formula  space group  system  theory  remark  result
N-doped Pca2₁ HfO2 with N substituting on 3.12% of the anion sublattice and compensating O vacancies on 1.56% of O sites  -  lattice-matched to the (001) plane of the polar phase at -2% biaxial strain, in its own lowest-energy orientation, Hf32O61N2 supercell  LDA  not checked against measurements  relative energy with respect to the ferroelectric Pca2_1 film -27.4 meV per formula unit
Ge interstitial in a-Hf41Si11N48  -  inserted into the largest voids, then relaxed, average over sites  PBEsol on r²SCAN geometries  the same calculation in r2SCAN missed its lab check; a learned potential made the glass; single hops understate the barrier to diffusion  Em of the easiest single hop 0.87 eV; E_sol at the TS of the minimum-barrier hop (vs. bulk Ge) 1.57 eV
polar orthorhombic (Pca21) Hf0.25Zr0.75O2 with Sr on 6.25% of the cation sites and compensating vacancies on 3.12% of the O sites  -  stress-free, one quasi-random Zr23Hf7Sr2O62 cell  LDA  not checked against measurements  mean electronic dielectric constant 5.28
C (carbon)  Fd-3m  Cd_C defect, charge +1, spin 3/2, about Td symmetry, nucleus: C with 4 C at 1.52 to 1.54 Å, 3.66 Å from the atom with the most spin, mean of 12 alike  DD-PBE0 on HSE06 geometries  -  ¹³C isotropic hyperfine parameter a_iso 2.15 MHz; b(¹³C) (where A∥ = a + 2b) 0.58 MHz; atomic spin population (Voronoi partitioning) 0.010 electrons
SiI2N(CH3)2(ads) → N(CH3)2(ads) + SiI2(ads) on HfSi(210) (Si termination, cell axes b < c < a)  -  -  harmonic transition-state theory on r²SCAN+rVV10//rev-vdW-DF2  the same calculation in rev-vdW-DF2 missed its lab check on barriers; only an estimate, as no saddle converged  log10 of the rate constant of the forward reaction in s⁻¹ at 200 °C 8.3; log10 of the rate constant of the forward reaction in s⁻¹ at 300 °C 9.0; log10 of the rate constant of the forward reaction in s⁻¹ at 400 °C 9.5; log10 of the reverse reaction rate per site in s⁻¹ at unit coverages and 300 °C 10.4
gas–solid reaction Ni(PF3)4(g) + Si2Cl6(g) + 3 H2(g) -> NiSi2(s) + 4 PF3(g) + 6 HCl(g)  -  -  r²SCAN+rVV10//rev-vdW-DF2  this method missed its lab check, putting depositions too far uphill  ΔrG at 400 °C, pi = 1 bar for every gas 0.57 eV
β-Ga2O3  C2/m  Li on Ga's site next to Zr on Ga's site, charge +1, spin 1, on the Ga site with 4 O at a mean 1.84 Å and the Ga site with 6 O at a mean 2.00 Å, about C1 symmetry, nucleus: O with 2 Ga at 1.89 to 2.01 Å and 1 Li at 1.92 Å, 2.99 Å from the atom with the most spin  DD-PBE0 on HSE06 geometries  -  isotropic hyperfine parameter a for ¹⁷O -30.1 MHz; ¹⁷O anisotropic hfi parameter (A∥ − a)/2 -64.4 MHz; oxygen-17 quadrupole coupling constant (QCC) -12.9 MHz; atomic spin population (Voronoi partitioning) 0.848 electrons
InN(10-10) surface without adsorbates  -  reaction Si2H6(g) → SiH3* + SiH3* (dissociative adsorption; SiH3 goes to the N atom and SiH3 to the In atom) at two bonded surface atoms (bare In and bare N), lateral cell area of 1.61 nm²  rev-vdW-DF2//r²SCAN+rVV10  not checked against measurements  energy of the product relative to the separated reactants -2.82 eV
baddeleyite (zirconia)  -  Nb_Zr-Sc_Zr pair, charge +1, spin 1/2, about C1 symmetry, nucleus: Zr with 7 O at 2.04 to 2.27 Å, 2.18 Å from the atom with the most spin  HSE06  a lower, rearranged state exists; the sign means little, as η is near 1  ⁹¹Zr nuclear quadrupole coupling constant (NQCC) 11.8 MHz; η 0.95
H loss from adsorbed cyclo[CH(CH3)CH2CH2CH2CH2] to give adsorbed cyclo[C(CH3)CH2CH2CH2CH2] and adsorbed H on Sc/Si-terminated ScSi(010) (axes ordered c < a < b)  -  -  rev-vdW-DF2  this method missed its lab check  forward barrier Ea,fwd, referenced to the adsorbed reactant 1.10 eV; ETS − E(gas-phase reactant) 0.44 eV
Ag  Fm-3m  Ir on Ag's site at the 1/2⟨110⟩ edge dislocation, Burgers vector 1/2⟨110⟩, line along ⟨112⟩, glide plane (111), one defect per 9.9 Å of line  RPBE on PBEsol geometries  the same calculation in r2SCAN missed its lab check  defect–dislocation interaction energy, with attraction counted as positive 0.03 eV
adsorbate-free ZrN(100)  -  ordered monolayer of the phosphonic acid C12H27O3P (R-PO(OH)2 → RPO3H* + ½ H2, R = dodecyl), packing density 3.18 molecules/nm², 1 per supercell  rev-vdW-DF2  this kind of calculation missed its lab check; such changes were mostly too negative  Φ_coated − Φ_uncoated 0.17 eV
the reaction Si3H8* → SiH3SiH2* + SiH3* on Si-terminated NbSi2(10-12) precovered with 3.9 N(CH3)2 per nm²  -  1.53 nm² cell  rev-vdW-DF2  this method missed its lab check on clean surfaces' barriers; the surface itself rearranges; the layer rearranges into a higher form than its reference, and a lower one may exist; any barrier to entering the layer is left out; only an estimate, as no saddle converged  ETS − E(gas-phase reactant) 0.22 eV
bare CoSi2(111), ending in a Si-Co-Si trilayer  -  recoil ejection of Si from the surface, kick along the outward normal to the Si atom, which has 3 Si-Si and 3 Si-Co bonds to the surface and is outermost, 1.10 nm² cell at 0 K  r²SCAN  not checked against measurements  vertical dissociation energy for removing a neutral silicon atom at fixed geometry 6.19 eV
monolayer α-In2Se3-type Ga2SeTe2 whose planes run Se, Ga, Te, Ga, Te from the bottom  -  relaxed from a polar start, tetrahedral metal below and octahedral metal above  PBEsol  not checked against measurements; another form is lower than the polar one  cell parameter a 3.937 Å
amorphous indium-gallium oxide (1:1 In:Ga)  -  O atom (bonded to 2 In and 1 Ga; 1.60 Å from the defect) at interstitial H (charge +1; as a hydroxyl; nearest metals Ga at 2.3 Å, Ga at 2.5 Å, In at 2.7 Å, In at 2.8 Å and Ga at 3.3 Å)  HSE06 on r²SCAN geometries  such values missed their lab check; a learned potential made the glass; includes a lasting rearrangement of the glass  ¹⁷O quadrupole coupling constant (C_Q) 3.02 MHz
baddeleyite-type hafnium oxide  -  S_O-H_i pair, 3-fold Hf-coordinated O site, mean distance 2.08 Å, total magnetic moment 1 μB for q = +2 and 0 μB for q = +1  HSE06  it has rearranged away from the named sites; one charge is never the lowest (negative U); the host also self-traps holes; such barriers missed their lab check, and real ones can be far lower  classical hole-capture energy barrier from the crossing of the configuration-coordinate curves, initial charge +1 0.02 eV; non-radiative hole-capture barrier by Marcus theory, starting from charge state +1 0.00 eV
amorphous Al2O3 with 7.2 OH groups/nm²  -  surface Al atom (bonded to 4 O; 3.0 Å below the adsorbate-free surface's top heavy atom) beside the adsorbed product of the step O-H* + InMe3 → O-InMe2* + CH4, surface coverage 0.90 nm⁻²  r²SCAN+rVV10  one small patch, and a learned potential made the glass; the surface is metastable, as it has a lower form; the product may have lower forms  minimum Al–O bond length 1.77 Å; distance from Al to its farthest bonded O neighbor 1.80 Å
CoH(PF3)4* ⟶ CoH(PF3)3* + PF3* on Co/Si-terminated CoSi(100) with a CH3 areal density of 5.1 per nm²  -  lateral cell area: 1.56 nm²  harmonic transition-state theory on rev-vdW-DF2  this method missed its lab check on clean surfaces' barriers; only an estimate, as no saddle converged; may be too fast, as any rise to the separated fragments isn't counted  log10 of the reactive sticking probability at 300 °C, assuming no blocking by the layer -14.4
amorphous gallium-zinc oxide (1:2 Ga:Zn)  -  O atom (bonded to 1 Ga and 3 Zn; 3.09 Å from the defect) at an O vacancy holding one H (charge +1; as H on metal; the missing O was bonded to 4 Zn; nearest metals Zn at 1.7 Å, Zn at 1.9 Å, Zn at 2.1 Å, Zn at 2.4 Å and Zn at 3.4 Å)  HSE06 on r²SCAN geometries  such values missed their lab check; a learned potential made the glass  ¹⁷O quadrupole coupling constant (C_Q) 2.23 MHz
amorphous 5:1:6 indium-gallium-zinc oxide  -  O atom (neighbours Zn at 1.99 Å (which has 4 O), Zn at 1.99 Å (3 O), Zn at 2.01 Å (4 O), In at 2.29 Å (6 O); 2.37 Å from the defect) at an O vacancy holding two H (charge 0; as two H on metals; the missing O was bonded to 4 Zn; nearest metals Zn at 1.9 Å, Zn at 1.9 Å, Zn at 1.9 Å, Zn at 2.2 Å and Ga at 3.5 Å)  r²SCAN ΔSCF  not checked against measurements; a learned potential made the glass  ΔBE(O 1s) relative to the O mean in the defect-free film 0.41 eV
amorphous Si3N4 with 4.3 F and 4.3 NH per nm²  -  O atom (in O2; bonded to O) of reacted O3 (split into O (on N) and O2 (on Si)), coverage 0.86 per nm²  r²SCAN ΔSCF on r²SCAN+rVV10 geometries  not checked against measurements; one small patch, and a learned potential made the glass; the surface is metastable, as it has a lower form; other products may be lower  initial-state part of the O 1s shift (relative to O bonded to 2 O in gaseous O3) -7.01 eV
antipolar orthorhombic (Pbca) Hf0.5Zr0.5O2 with Gd on 6.25% of the cation sites and compensating vacancies on 1.56% of the O sites  -  clamped to the polar phase's (001) plane at +2% biaxial strain, in its own lowest orientation, one quasi-random Hf15Zr15Gd2O63 cell  LDA  not checked against measurements  relative energy with respect to the ferroelectric Pca2_1 film -22.9 meV per formula unit
As on Al's site near the interface of Al2O3 on cation-terminated In0.5Ga0.5As(001)  -  3.2 Å into the amorphous Al2O3 from interface 1, the upper cation-terminated (001) face of In0.5Ga0.5As against Al2O3, at a site bonded to 4 O  HSE06  one site in one model  total spin magnetization in charge state 0 0.00 μ_B; d(As–O), shortest bond of the As atom, q = 0 1.827 Å; net atomic charge on the As atom from IAO population analysis, charge state 0 1.37 e